Simulation summary

adsorbed iron cluster of 4 atoms on single-layer MoS2, prior to any reaction with the substrate | HSE06+D3(BJ)//r2SCAN+rVV10 (remark: the same calculation in r2SCAN+rVV10 missed its lab check; the flat form isn't level) | energy of the heaped or upright form less the flat-lying form: -0.24 eV
adsorbed iron cluster of 4 atoms on clean TiN(100), prior to any reaction with the substrate | RPBE (remark: the same calculation in r2SCAN+rVV10 missed its lab check; the heaped form may be barely stable, or a saddle; its magnetic state differs between methods) | energy of the heaped or upright form less the flat-lying form: 0.53 eV